Simulation summary

Compound; Symmetry; Theory; Result; experiment
CrTe; Fm-3m; r2SCAN meta-GGA; "largest atomic moment 3.86 μB; magnetisation 0.99 T; size of the spin polarisation at Fermi level 100 %; lead of parallel spins over the best other order 47 meV per magnetic atom"; "CrTe (NiAs type, P63/mmc): ordered moment 2.45 μB (for Cr); CrTe (rock salt, Fm-3m): saturation magnetisation 0.0151 T (along [111], 300 K, approximate, 50 nm film on MgO(111), SQUID magnetometry)"
SrZnSn5; No. 160; r2SCAN meta-GGA; volume 32.2 Å³ per atom; -